Simulation summary

crystal & space group & system & method & remark & maximum zone-center phonon frequency (no LO-TO splitting) [cm⁻¹] \\
\hline
In$_4$B$_2$As$_3$Sb$_3$ & P3m1 & - & PBEsol & without LO-TO splitting & 606 \\
ordered MgS$_{0.25}$Te$_{0.75}$ & Cm & biaxial ε$_∥$ = -1%, (001) plane & PBEsol & without LO-TO splitting & 331 \\
L12 AgPt$_3$ & Pm$\bar{3}$m & - & vdW-DF3-opt2 & without LO-TO splitting & 200 \\
Ag$_2$In$_2$Sb (silver indium antimonide) & P$\bar{3}$m1 & - & PBEsol & without LO-TO splitting & 127 \\
intermetallic SrCaPtZn & F$\bar{4}$3m & - & PBEsol & without LO-TO splitting & 180 \\
Si$_5$C & P3m1 & at a pressure of 6 GPa & MACE-MPA-0 (machine-learned potential) & without LO-TO splitting & 677 \\
zinc hexafluorotitanate (ZnTiF$_6$) & Fm$\bar{3}$m & - & PET-MAD-S 1.6 (machine-learned potential) & without LO-TO splitting & 660 \\
germanium tetrachloride (GeCl$_4$) & I$\bar{4}$2m & - & r2SCAN+D3(BJ) & without LO-TO splitting & 436 \\
ordered In$_{0.2}$Al$_{0.8}$Sb & I$\bar{4}$m2 & biaxial ε$_∥$ = -1.6%, (001) plane & r²SCAN & without LO-TO splitting & 344 \\
BeMg$_3$STe$_3$ & R3m & - & PBEsol & without LO-TO splitting & 439 \\
FeB-type titanium monosilicide & Pnma & +1.6% equibiaxial strain in (100), other strain components zero & r²SCAN & without LO-TO splitting & 438 \\
ordered Al$_{0.5}$In$_{0.5}$Sc & Pmmm & - & HSE06 & without LO-TO splitting & 263 \\
Al$_3$InAsSb$_3$ & Amm2 & - & PET-MAD-S 1.6 (machine-learned potential) & without LO-TO splitting & 334 \\
intermetallic MgYAu$_4$ & F$\bar{4}$3m & - & r²SCAN & without LO-TO splitting & 217 \\
ordered InP$_{0.8}$Sb$_{0.2}$ & I$\bar{4}$m2 & - & PET-OMat-S (machine-learned potential) & without LO-TO splitting & 300 \\
lithium hexafluorosilicate (Li$_2$SiF$_6$) & P$\bar{3}$1m & - & vdW-DF2 & without LO-TO splitting & 638 \\
K2Na2SnO4 & C2/m & - & r2SCAN+D3(BJ) & without LO-TO splitting & 537 \\
Cs$_2$SrZnBr$_6$ (cesium strontium zinc bromide) & Fm$\bar{3}$m & - & HSE06 & without LO-TO splitting & 173 \\
GaHg$_2$AgSe$_2$S$_2$ & Cm & - & r²SCAN & without LO-TO splitting & 341 \\
AuAsO$_4$ & I$\bar{4}$ & - & PBEsol & without LO-TO splitting & 791 \\
Ba$_2$ScTaO$_6$ (barium scandium tantalum oxide) & P4/mmm & - & PBEsol & without LO-TO splitting & 786 \\
AuBO$_2$ & I$\bar{4}$2d & - & PBEsol & without LO-TO splitting & 941 \\
InSrO$_6$I & P312 & - & HSE06 & without LO-TO splitting & 727 \\
ZnYSbS & R$\bar{3}$m & - & PET-OMAD-S+D3(BJ) (machine-learned potential) & without LO-TO splitting & 304 \\